MgIrIn4 (space group I4/mcm) was studied in r2SCAN, where its nearest neighbours (Mg–Ir) equals 2.69 Å and its nearest neighbours (Ir–In) equals 2.87 Å.